DFT results

r2SCAN ΔSCF predicts that the gallium vacancy in GaP (charge -3, atom: P with 3 Ga at 2.31 to 2.32 Å, 2.1 Å from the defect) (remark: such values missed their lab check, which had only other elements) has a ΔBE(P 2p) vs. defect-free bulk of -1.65 eV, a P 2p initial-state CLS vs. defect-free bulk of -1.65 eV and a final-state contribution to the P 2p core-level shift relative to the perfect crystal of 0.00 eV.
optB88-vdW//r2SCAN+rVV10 predicts that bis(ethylcyclopentadienyl)ruthenium adsorbed on a full inhibitor layer of bis(dimethylamino)dimethylsilane (bound by SiMe2(NMe2)2 → SiC4H12N* + C2H6N*; 1.3 per nm²), less one molecule per cell, on bare W(110) (1.48 nm² cell) (remark: not checked against measurements) has a molecular adsorption energy, E(surface + molecule) − E(surface) − E(molecule) of -2.76 eV.
r2SCAN-D4//ωB97X-D3(BJ) gives the gas-phase ion-pair formation e⁻ + Ni(CO)2(N2) → Ni(CO)(N2)⁻ + CO⁺ + e⁻ (remark: not checked against measurements; the double hybrid and the other functionals disagree) a thermochemical reaction threshold ΔE(0 K) of 14.76 eV.
r2SCAN+rVV10 gives monoclinic (P21/c) Hf0.5Zr0.5O2 with Sc on 3.12% of the cation sites and P on 3.12% of the cation sites (stress-free, one quasi-random Hf15Zr15ScPO64 cell) a one third of the trace of the static dielectric tensor at fixed strain of 18.6, a smallest principal value of εr^S (static) of 15.7, an intermediate principal component of the static permittivity tensor (clamped) of 19.4 and a largest principal static dielectric constant at fixed strain of 20.6.
PBEsol (partly with r2SCAN force constants) + T-matrix and Boltzmann transport predicts that interstitial Ni in zinc-blende AlAs (space group F-43m) (neutral) (remark: the same calculation in r2SCAN missed its lab check; rough, as an atom is too loosely held to be harmonic) has a threshold defect concentration (10% decrease in lattice thermal conductivity κ_lat, 300 K) of 3.3e+18 cm⁻³ and a threshold defect concentration (50% decrease in lattice thermal conductivity κ_lat, 300 K) of 5.7e+19 cm⁻³.
GGA-PBEsol predicts that the antipolar Pbca phase of ZrO2 with 6.25% Ti substitution on the cation sublattice (clamped to the polar phase's (001) plane at +1% biaxial strain, in its own lowest orientation, one quasi-random Zr30Ti2O64 cell) (remark: not checked against measurements) has a smallest of the three pseudocubic lattice parameters of 4.960 angstrom, an intermediate edge length of the pseudocubic cell of 5.080 angstrom and a longest cell edge in the pseudocubic setting of 5.301 angstrom.
LDA predicts that Y-substituted wurtzite Al0.67Sc0.33N (8.33% cation-site substitution) ((0001) film at +2% biaxial strain, one quasi-random Al28Sc16Y4N48 cell) (remark: not checked against measurements) has a piezoelectrically stiffened longitudinal sound velocity along the c axis of 7.85 km s⁻¹.
HSE06 on r2SCAN geometries predicts that an O atom (bonded to 1 In, 1 Ga and 2 Zn; to 1 In, 1 Ga and 1 Zn without the defect; 2.76 Å from the defect) at interstitial H (charge -1; as H on metal; nearest metals Zn at 1.7 Å, In at 2.0 Å, Zn at 2.4 Å, Zn at 3.1 Å and Ga at 3.3 Å) in amorphous In-Ga-Zn oxide (In:Ga:Zn = 1:1:4) (remark: such values missed their lab check; a learned potential made the glass; usually not the lowest form at this charge) has a ¹⁷O quadrupolar coupling constant C_Q of 4.31 MHz.
PBE0-D3(BJ)//ωB97X-D3(BJ) predicts that the gas-phase dissociative ionization e⁻ + GeClI → GeCl + I⁺ + 2 e⁻ (remark: not checked against measurements) has a thermochemical reaction threshold ΔE(0 K) of 13.19 eV.
r2SCAN+rVV10 gives HfO2 in the monoclinic P21/c phase, Sc substituting on 3.12% of cation sites and H on 1.56% of anion sites (stress-free, one quasi-random Hf31ScO63H cell) a one third of the trace of the static dielectric tensor at fixed strain of 17.1, a smallest principal value of εr^S (static) of 14.1, an intermediate principal component of the static permittivity tensor (clamped) of 17.8 and a largest principal static dielectric constant at fixed strain of 19.3.
r2SCAN-D4//ωB97X-D3(BJ) gives the electron-induced dipolar dissociation of gaseous InBrI into I⁻ and InBr⁺ (remark: not checked against measurements) a thermochemical reaction threshold ΔE(0 K) of 7.25 eV.
RPBE//rev-vdW-DF2 predicts that the surface reaction SiI2OCH(CH2N(CH3)2)(CH3)(ads) → SiIOCH(CH2N(CH3)2)(CH3)(ads) + I(ads) on δ-Ni2Si(100) (Ni termination, b < a < c setting) (remark: not checked against measurements) has a reaction energy with each species adsorbed separately of -0.55 eV.
HSE06 ΔSCF on r2SCAN geometries predicts that an In atom (neighbours O at 2.07, 2.10, 2.18, 2.24 and 2.26 Å; nearest metal Ga at 3.08 Å; 3.68 Å from the defect) at interstitial H (charge +1; as a hydroxyl; nearest metals Ga at 2.3 Å, Ga at 2.5 Å, In at 2.7 Å, In at 3.1 Å and In at 3.3 Å) in amorphous In-Ga oxide (In:Ga = 2:1) (remark: not checked against measurements; a learned potential made the glass; includes a lasting rearrangement of the glass; without the cell's charged background, about 0.2 eV higher per unit of positive charge) has an In 3d binding energy relative to the average for indium in the defect-free film of 0.49 eV.
GGA-PBEsol gives wurtzite GaN co-doped with Ca (8.33% of cation sites) and Ge (8.33% of cation sites) (stress-free, one quasi-random Ga40Ca4Ge4N48 cell) (remark: not checked against measurements) a piezoelectric coupling coefficient kt^2 of 1.8 %.
LAK + Boltzmann transport with a constant mean free path predicts that hexagonal LaTiGe3 (space group P63/mmc) (r2SCAN structure) (remark: not checked against measurements) has a transverse ordinary magnetoresistance Δρ/ρ0 (three-axis mean, B × mean free path = 100 T·nm) of 2.2 %, a transverse ordinary magnetoresistance Δρ/ρ0 (three-axis mean, B × mean free path = 1000 T·nm) of 43 %, a longitudinal orbital magnetoresistance Δρ/ρ at Bℓ = 100 T nm, averaged over three axes of 1.4 % and a longitudinal orbital magnetoresistance Δρ/ρ at Bℓ = 1000 T nm, averaged over three axes of 20 %.
PBE0-D3(BJ)//ωB97X-D3(BJ) gives an intermediate (IM) formed from RhCl(CO)2 and SiF2 en route to the insertion product Rh(SiClF2)(CO)2 in the gas phase (singlet, with both the old and the new bonds) (remark: not checked against measurements) a ΔH(298 K) relative to separated reactants of -219.0 kJ/mol.
ωB97X-D3(BJ) predicts that gaseous CoCp(CNMe) (name: (cyclopentadienyl)(methyl isocyanide)cobalt) has a minimum Co–C distance between central atom and ligand of 1.853 angstrom, a longest centre–ligand distance r_max(Co–C) of 2.237 angstrom and a C–Co–Ct angle (Ct = cyclopentadienyl centroid) of 140 °.
ωB97M-V/SMD//B3LYP-D4 gives the first intermediate in the wet etching of silicon nitride by HF2⁻(aq), modeled as Si-N bond breaking in the Si(NH2)3-NHSi(NH2)3 cluster (3 further explicit waters, etchant at 1 mol/L, associative path; at this point: adduct) a Wiberg bond index of the Si–N bond to the leaving group of 0.73, a charge of the central Si in Knizia's intrinsic atomic orbital scheme of 1.76 e, an IAO charge on the leaving N of -1.19 e and a Wiberg bond index of the newly formed Si–F bond of 0.45.
RPBE//r2SCAN+rVV10 predicts that the etch step *NbOCl + *Cl → NbOCl2(g) (the Nb is an adatom, and takes Cl from the terrace) on Cl-covered Nb(110) (3.3 Cl atoms per nm² on the terrace) (1.23 nm² cell) (remark: not checked against measurements) has an energy barrier of 0.42 eV and an Ea,rev (from an intermediate) of 0.16 eV.
DLPNO-CCSD(T)/CBS//B3LYP-D4 plus ωB97M-V/SMD solvation predicts that the aqueous cleavage of the B-F bond of [BF3-F]⁻ by water (3 further explicit waters, in pure water, direct path with no adduct) (remark: this method missed its lab check; the change with temperature is unreliable) has a log₁₀(k_TST/s⁻¹) per bond (pure H₂O, 80 °C) of -8.0 and a log₁₀(k_TST/s⁻¹) per bond (pure H₂O, 160 °C) of -5.0.
CCSD(T)-corrected RPA+rSE//r2SCAN+rVV10 gives CH4 on α-cristobalite SiO2(101) with 2.4 trimethylsiloxy and 2.4 OH groups per nm² (coverage 0.61 per nm², intact) (remark: not checked against measurements; one of several forms of this termination) a binding energy to the surface (negative if bound) of -0.19 eV.
r²SCAN gives carbon in an interstitial position in rhombohedral CaSi2 (space group R-3m) (remark: not checked against measurements; a host atom left its site as it relaxed) an E_f − E_f,min for C sites, Ca-rich limit bounded by zero native defect formation energy of 1.58 eV, an E_f − E_f,min for C sites, Si-rich limit bounded by zero native defect formation energy of 0.17 eV and a formation energy relative to the most stable C site, at the midpoint of the chemical potential range of 0.88 eV.
r²SCAN gives the Al_Ru-C_i pair in hexagonal Ru (space group P63/mmc) (96-site supercell) (remark: not checked against measurements; the interaction reaches far, so further shells and periodic images may matter) a binding energy (most stable structure identified, positive for attraction and negative for repulsion) of 0.176 eV.
DD-PBE0 predicts that interstitial F in non-crystalline In-Zn oxide of metal ratio In:Zn = 1:3 (at a site where it rests at charge -1 as a fluoride ion, with F bonded to In at 2.15 Å, Zn at 2.16 Å, Zn at 2.24 Å, Fermi level at the conduction band minimum, against ½F2) (remark: a learned potential made the glass; not checked against measurements; one site in one model) has a ΔEf (charge -1) of -3.15 eV.